At the rev-vdW-DF2 level, the band of the O-H stretch of hydrogen-bonded OH bonded to Al and Si (one mode per cell) at the reacting site after the step Al-O-H* + HfCl4 → Al-O-HfCl3* + HCl (earlier: AlMe3 monomer binds at O-H and loses Me as CH4, then H2O replaces the grafted group's Me with OH, releasing CH4 (twice)) on α-cristobalite SiO<sub>2</sub>(101) slab bearing 4.9 single silanols (≡Si-OH) per square nanometer of surface (simulation cell of 1.6 nm²) (remark: such values missed their lab check in r2SCAN+rVV10; the product may have lower forms) shows a harmonic wavenumber of 2975 cm-1. At the r2SCAN on HSE06 geometries level, the complex formed by Nb incorporated on the Hf sublattice and H at an interstitial site (Nb<sub>Hf</sub>–H<sub>i</sub>) in monoclinic hafnium oxide (P2<sub>1</sub>/c) (charge +1, spin 1/2, about C1 symmetry, nucleus: Hf with 7 O at 2.04 to 2.24 Å, 3.52 Å from the atom with the most spin) (remark: hardly checked against measurements for such a metal; the isotropic part lacks core polarization) shows an isotropic ¹⁷⁷Hf hyperfine coupling a of 11.6 MHz and an axial ¹⁷⁷Hf hyperfine coupling b (A∥ = a + 2b) of 0.43 MHz.